Computed values

compound; symmetry; theory; remark; mean electron mass [m_e]
TaYCa2F12; C222; PBEsol; doubtful; 8.76